DFT results

1. Bi2ZnTi4 (100) (space group I4/mcm): r²SCAN surface energy 1.23 J/m²
2. CrRa5N5 (space group C2/m): r2SCAN+rVV10 net magnetic moment 0.00 μB per atom
3. Rh2YSi (space group P63/mmc): PBEsol volume 16.2 Å³ per atom
4. FeVO4 (space group Cmcm), temperature: 300: HSE06 share of the heat-carrying phonons' scattering that is by four-phonon collisions at 300 K by the Boltzmann equation in HSE06 5.1 %, free path beyond which half of the heat is carried at 300 K by the Boltzmann equation in HSE06 30.4 nm
5. Cu2ZrTe3 (space group C2/m), (20-1) surface: r2SCAN+rVV10 ionization potential 4.72 eV
6. MgSc2S4 (space group Fd-3m): r²SCAN bulk modulus 76 GPa
7. SnLuSbO6 (space group P312): AMSET without the carriers' screening of phonons (r2SCAN's bands fitted to HSE06's, with spin-orbit coupling) mobility of electrons at 900 K by AMSET 10 cm²/(V s), peak power factor with electrons at 900 K by AMSET 2.2 μW/(cm K²), Seebeck coefficient with 10¹⁹ electrons per cm³ at 900 K by AMSET -289 μV/K, peak figure of merit with electrons at 900 K for an assumed lattice 0.16, mobility of electrons at 900 K by AMSET along the second-best axis 11 cm²/(V s), rate at which polar phonons scatter electrons in the pure crystal at 900 K 441.3 per ps
8. Sc2Si2O7 (space group P-1): HSE06 calculated least direct gap 5.83 eV
9. ScKTe2 (space group R-3m): HSE06 calculated band gap 1.60 eV
10. GaLaTe2 (space group R-3m): HSE06 calculated band gap 0.88 eV
11. CuCd2GaTe4 (space group I-42m): r²SCAN electron-phonon coupling λ with 0.1 holes per atom in r2SCAN 0.23, logarithmic mean energy of the phonons that couple with 0.1 holes per atom in r2SCAN 7.2 meV, superconducting temperature by anisotropic theory with 0.1 holes per atom in r2SCAN 0.0 K, superconducting temperature with 0.1 holes per atom in r2SCAN 0.0 K
12. Sr6Nb2O11 (space group P1), (011) surface: r²SCAN surface energy 1.02 J/m²
13. BiN9 (010) (space group P-1): r²SCAN surface energy 0.11 J/m²
14. SnVTiC (space group P63mc): PBEsol with the coupling to phonons Sommerfeld coefficient γ 9.52 mJ/(mol K²)
15. shandite-type Tl2Ni3S2: r2SCAN+rVV10 spin polarisation of the current, negative for the minority spin 14 %, root-mean-square Fermi velocity 3.23 10⁵ m/s, lowest plasma frequency of any direction 2.37 eV, resistivity times mean free path 21.6 10⁻¹⁶ Ω m², resistivity times mean free path, along the best axis 19.0 10⁻¹⁶ Ω m², resistivity times mean free path, along the worst axis 29.7 10⁻¹⁶ Ω m²
16. Au2Mg3Sc (space group Pmc21): r2SCAN with spin-orbit coupling mean spin splitting at the Fermi level in r2SCAN 55 meV
17. Bi3AsTe3S3 (space group P1): rev-vdW-DF2 volume 29.7 Å³ per atom
18. Co9Ge4B2 (001) (space group I-42m): r²SCAN surface energy 1.66 J/m²
19. Co4MnTh (131) (space group Cmmm): r²SCAN surface energy 1.87 J/m²
20. Y2LaGe4 (space group Immm): r²SCAN density 6.22 g/cm³, energy above competing phases 23 meV/atom, cohesive energy 4.83 eV/atom, states at Fermi level 0.39 per eV per atom
21. NbRbS5 (space group P21/c): r2SCANh static dielectric constant 8.8
22. Y3GeSe2 (space group Immm), (105) surface: r²SCAN surface energy 0.76 J/m²
23. MgCd2Se2S (space group Cmc21): AMSET without the carriers' screening of phonons (r2SCAN's bands fitted to HSE06's, with spin-orbit coupling) share of polar phonons in the pure crystal's scattering of electrons at 900 K 96 %, ratio of the best axis's peak power factor with electrons at 900 K by AMSET to the worst axis's at that doping 1.1, peak power factor with electrons at 900 K by AMSET along the best axis 4.1 μW/(cm K²), conductivity with 10¹⁹ electrons per cm³ at 900 K by AMSET 61 S/cm, mobility with 10¹⁹ electrons per cm³ at 900 K by AMSET 38 cm²/(V s)
24. V2Ni2SrO8 (space group I41cd): r2SCAN+U, for one domain at 0 K size of the longitudinal piezoelectric coefficient d along c 5.4 pC/N
25. BeTa2 (space group I4/mcm): r²SCAN shear modulus 129 GPa, Young's modulus 317 GPa
26. tolovkite (IrSbS) (space group P213), (110) surface: r²SCAN surface energy 1.62 J/m²
27. MnCa2As2 (space group Ibam): r2SCAN+rVV10 net magnetic moment 0.00 μB per atom
28. Pd6TiLi (space group P4/mmm): r²SCAN phonon-limited resistivity at 300 K along the best direction in r2SCAN, with any correction for spin-orbit coupling 26.42 μΩ cm
29. ordered Bi2Te1.5Se1.5 (space group R3m), temperature: 600, bands: hse06, doping: 19: Boltzmann transport at a constant relaxation time (r2SCAN's bands fitted to HSE06's, with spin-orbit coupling) Seebeck coefficient with 10¹⁹ holes per cm³ at 600 K from the bands alone 283 μV/K, conductivity mass with 10¹⁹ holes per cm³ at 600 K 0.26 mₑ, complexity factor with 10¹⁹ holes per cm³ at 600 K 6.0, peak power factor with holes at 600 K for 10 fs 30.1 μW/(cm K²), peak power factor with holes at 600 K for 10 fs along the best axis 36.2 μW/(cm K²), ratio of the best axis's peak power factor with holes at 600 K to the worst axis's at that doping 2.0
30. Hg2SiSe4 (space group I-42m), temperature: 300: HSE06 lattice thermal conductivity in its best direction at 300 K by the Boltzmann equation in HSE06 1.08 W/(m K), mean lattice thermal conductivity with one isotope of each element at 300 K by the Boltzmann equation in HSE06 1.02 W/(m K), share of the heat-carrying phonons' scattering that is by four-phonon collisions at 300 K by the Boltzmann equation in HSE06 26.3 %, free path beyond which half of the heat is carried at 300 K by the Boltzmann equation in HSE06 68.7 nm, lattice thermal conductivity along a at 300 K by the Boltzmann equation in HSE06 0.98 W/(m K), lattice thermal conductivity along b at 300 K by the Boltzmann equation in HSE06 0.98 W/(m K)
31. Th2LiNa3S6 (space group C2/m): HSE06, with r2SCAN's spin-orbit correction calculated band gap in the photodiode 3.74 eV
32. RuYO4 (space group P21/c): r²SCAN largest atomic moment 1.37 μB, magnetisation 0.00 T, lead of parallel spins over the best other order -152 meV per magnetic atom